Computed values

compound; space group; method; remark; formation energy [eV/atom]
Zr4BN3; #221; DFT (LDA); -; -1.83
AgTl2AsTe2; #119; mBEEF; -; -0.14
Li2MgHgBi2; #115; DFT (r2SCAN); -; -0.37
MoRu3Ge2; #123; rSCAN; -; -0.14
HfNbV2N4; #156; DFT (PBEsol); -; -1.32
Sc2In2YN5; R3m; DFT (PBEsol); -; -1.09
Be3MgS3Se; #156; hybrid DFT (HSE06); -; -1.14
TaTiNb4Si4; #83; WC; doubtful: it includes the strain energy of another functional's geometry; -0.74
Y3GaInN5; #44; r2SCAN+SOC; doubtful: it includes the strain energy of another functional's geometry; -1.09
Ta3Pb; #63; PET-OMat-S (machine-learned potential); -; 0.28
Mg2YIn5O2; #139; hybrid DFT (HSE06); -; -0.49
Nb3V3AlSn; #146; r2SCAN+rVV10; -; -0.14